First-principles data

DFT (r2SCAN) run on InGaZnO4 (P2/m), Al on Zn's site next to N on O's site, an ordered alloy (remark: Al_Zn–N_O(+5) has rearranged away from the named sites; Al_Zn–N_O(+5) may not be converged; the host may rearrange around Al_Zn–N_O(+5)) finished: metastable trap level Et − Ev (4+/5+) = 0.05 eV
r2SCAN with HSE06 band edges run on zinc-blende AlP (F-43m), Si on Al's site, in the growth that favours it most (remark: further charges may be stable) finished: midgap formation energy = -0.11 eV
r2SCAN with HSE06 band edges run on orthorhombic perovskite yttrium orthocobaltite, Hf atom occupying an Y lattice site (Hf(Y)), assuming phase equilibrium with the bulk decomposition products finished: defect formation energy at the valence band maximum (q = +1) = -1.38 eV
r2SCAN with HSE06 band edges run on rhombohedral RbDyO2 (rubidium dysprosium oxide) (R-3m), H interstitial defect (H(i)) (remark: 4f levels left out) finished: trap level Et − Ev (1−/1+) = 3.58 eV, trap depth Ec − Et (1−/1+) = 1.49 eV